DFT results

1. Zr8SnSi7 (P-1), compare: mixture: PBEsol volume calculated with the PBEsol functional 17.92 Å3/atom, PBEsol formation enthalpy ΔH<sub>f</sub> at 0 K -0.932 eV/atom